First-principles data

| Crystal | Case | Method | Remark | Isotropic ¹¹⁹Sn hyperfine coupling a [MHz] | Axial ¹¹⁹Sn hyperfine coupling b (A∥ = a + 2b) [MHz] |
|---|---|---|---|---|---|
| rutile stannic oxide | Sb-for-Sn substitution paired with a Zn-for-Sn substitution (Sb_Sn–Zn_Sn), charge +1, spin 1, about C1 symmetry, nucleus: Sn with 6 O at 2.00 to 2.16 Å, 2.16 Å from the atom with the most spin, mean of 2 alike | DFT-HSE06 | the isotropic part lacks core polarization | 66.5 | 3.15 |